| crystal | space group | method | remark | energy of formation [eV/atom] |
|---|---|---|---|---|
| monoclinic AcAg2BSe2S2 | C2 | rSCAN | doubtful: it includes the strain energy of another functional's geometry | -0.93 |